Calculated properties

amorphous phase of In-Ga-Zn-O with 4:2:3 cation stoichiometry, O atom (bonded to 3 In; 2.50 Å from the defect) at an O vacancy holding one H (charge -1; as H on metal; the missing O was bonded to 1 In, 1 Ga and 1 Zn; nearest metals Ga at 1.4 Å, In at 1.8 Å, Zn at 2.2 Å, In at 3.2 Å and Zn at 3.3 Å) by HSE06 on r²SCAN geometries (remark: such values missed their lab check; a learned potential made the glass; it may ionize in a larger cell; metals trap two of the electrons, and in HSE06 such forms are almost never as stable as charge +1) -> ¹⁷O quadrupolar coupling constant C_Q 6.58 MHz